First-principles data

Calculations on a chlorine dopant on a selenium site (ClSe) in Zr₃Ti₃CoSe₂ (P6̄2m) (x_Cl = 8.33%) with HSEsol yield a DOS within ~0.4 eV of E_F of 0.476 states/eV per atom.

Calculations on the neutral barium vacancy (VBa) in BaPdP (P2₁3) (simulation box of 24 atoms) with HSE yield a DOS within ~0.4 eV of E_F of 0.361 states/eV per atom.

With r²SCAN, we obtain for Cr substituting for Mn in MnAl6 (Cmcm) (1 in 4) a DOS within ~0.4 eV of E_F of 0.367 states/eV per atom.

With AM05, we obtain for Nb6WIr (Amm2) a DOS within ~0.4 eV of E_F of 0.695 states/eV per atom.

Calculations on Rh₃CuZn₂ (Cmmm) with WC yield a DOS within ~0.4 eV of E_F of 1.157 states/eV per atom.

With r²SCAN, we obtain for a neutral tungsten-on-molybdenum antisite defect (WMo) in TaW₅Mo₂ (Pbam) (simulation box of 32 atoms) a DOS within ~0.4 eV of E_F of 0.412 states/eV per atom.

Calculations on a neutral silver interstitial (Agᵢ) in SrAgIn₂Sn (I4mm) (simulation box of 25 atoms) with MS-PBEl yield a DOS within ~0.4 eV of E_F of 0.272 states/eV per atom.

With r²SCAN, we obtain for a tungsten dopant on a niobium site (WNb) in 2H-NbSe₂ (on 1 of 8 sublattice sites) a DOS within ~0.4 eV of E_F of 0.606 states/eV per atom.

Calculations on TaNb₁₄Sb (P4/mmm) with r2SCAN+SOC yield a DOS within ~0.4 eV of E_F of 1.105 states/eV per atom.

With HSE, we obtain for ZrAgZnSn (Pmmm) a DOS within ~0.4 eV of E_F of 0.290 states/eV per atom.

Calculations on Sn6GeSi5 (Pm) with HSE yield a DOS within ~0.4 eV of E_F of 0.029 states/eV per atom.

Calculations on an antimony dopant on a germanium site (SbGe) in Mg₂Ir₅B₂Ge (P4/mbm) (on 1 of 4 sublattice sites) with SCAN+rVV10 yield a DOS within ~0.4 eV of E_F of 0.149 states/eV per atom.

With r²SCAN, we obtain for Cu substituting for Pd (12-fold site) in La3Pd5Si (C2/m) (1 in 20) a DOS within ~0.4 eV of E_F of 0.482 states/eV per atom.

Calculations on RuIrO₄ (I4₁md) with LDA yield a DOS within ~0.4 eV of E_F of 0.484 states/eV per atom.

Calculations on Cd₃SnPb₂As₃Sb₃ (Cm) with vdW-DF3-opt1 yield a DOS within ~0.4 eV of E_F of 0.184 states/eV per atom.

With HSE, we obtain for a zirconium dopant on a titanium site (ZrTi) in Ti₃Ir₂Sn₃ (P6̄2m) (on 1 of 9 sublattice sites) a DOS within ~0.4 eV of E_F of 0.528 states/eV per atom.

Calculations on a lead dopant on an indium site (PbIn) in AuCu₄In (F4̄3m) (on 1 of 4 sublattice sites) with vdW-DF3-opt1 yield a DOS within ~0.4 eV of E_F of 0.344 states/eV per atom.

With r²SCAN, we obtain for HfCu4Al (F-43m) a DOS within ~0.4 eV of E_F of 0.414 states/eV per atom.

With LDA, we obtain for Ta₂W₃Si₁₀ (C2/m) a DOS within ~0.4 eV of E_F of 0.234 states/eV per atom.

Calculations on a neutral H interstitial in Na16Ba6N (Im-3m) (46-atom cell) with GGA-PBEsol yield a DOS within ~0.4 eV of E_F of 0.756 states/eV per atom.

With BEEF-vdW, we obtain for CaLaAl₂Si₂ (C2/m) a DOS within ~0.4 eV of E_F of 0.469 states/eV per atom.

With TM, we obtain for a neutral Pt vacancy (site 1 of 4) in Nb2Pt9Au (P4/mmm) (24-atom cell) a DOS within ~0.4 eV of E_F of 0.536 states/eV per atom.

With HSE, we obtain for VNi₂Al₃ (P4/mmm) a DOS within ~0.4 eV of E_F of 0.295 states/eV per atom.

Calculations on a neutral Cu vacancy (site 3 of 3) in NiCu3Al6 (P3m1) (30-atom cell) with MS2 yield a DOS within ~0.4 eV of E_F of 0.246 states/eV per atom.